Simulation summary

crystal  symmetry  case  theory  result
hexagonal MoSn₂  P6₂22  -  DFT-LDA  lattice parameter a 5.142 Å; c lattice constant 7.353 Å; ρ 9.864 g cm⁻³; mean NN distance 2.859 Å; shortest interatomic distance 2.859 Å
tetragonal O₄SiSn  I4̄  Sb dopant on a Si site, 1 in 5  DFT (PBEsol)  lattice parameter a 5.361 Å; c lattice constant 7.822 Å; average nearest-neighbor distance at the 4-coordinate dopant site 1.957 Å; change in average atomic volume 5.111 %